Computed values

HCl adsorbed on amorphous InGaZnO4 with 6.9 OH per nm², coverage 0.86 per nm², reacted: split into Cl (on In) and H (on O), 1 Cl-H bond opened
functional: r²SCAN+rVV10
remark: not checked against measurements; one small patch, and a learned potential made the glass; the surface is metastable, as it has a lower form; other products may be lower
ΔE_ads, reactive, from the gas phase (exothermic < 0): -1.65 eV

OH-terminated α-cristobalite SiO2(101), 4.9 single SiOH/nm², reaction O-AlMeCl* + H2O → O-AlCl(OH)* + CH4 (co-reactant's ligand exchange; following O-H* + AlMe2Cl → O-AlMeCl* + CH4; the grafted Al is bonded to one O and one OH of the surface), 1.63 nm² supercell
functional: ωB97M-V//r²SCAN+rVV10
remark: not checked against measurements
E_ads before reaction (negative = bound): -1.04 eV
E_rxn (separated products vs. separated reactants): -1.42 eV
reaction energy for the lowest-energy site found, between separated reactants and separated products: -1.60 eV
reaction energy ΔE, separated reactants → adsorbed products (before desorption): -1.58 eV
desorption energy of the gaseous product: 0.16 eV

a-HfO2 (6.7 OH/nm²), reaction O-H* + Hf(MeCp)2Me2 → O-Hf(MeCp)2Me* + CH4 (Hf(MeCp)2Me2 = dimethylbis(methylcyclopentadienyl)hafnium) at a full inhibitor layer of aniline (bound by aniline + OH* → C6H6N* + H2O; 4.2 per nm²), surface cell area 1.19 nm²
functional: ωB97M-V//r²SCAN+rVV10
remark: not checked against measurements; crowded by its periodic images; from a constrained structure, not a true saddle; one patch of a glass that a learned potential made
ETS − EIS, with the adsorbed state as initial state (IS): 5.11 eV

Ru(cyclo-CH2CHCHCHCHCH)(C6H6) adsorbed on the Ru(10-11) surface
functional: rev-vdW-DF2
Bader charge on the adsorbate (net): -0.64 e
ΔΦ upon adsorption (1 adsorbate per 1.59 nm²): -1.06 eV
largest harmonic frequency of the adsorbed species: 3068 cm^-1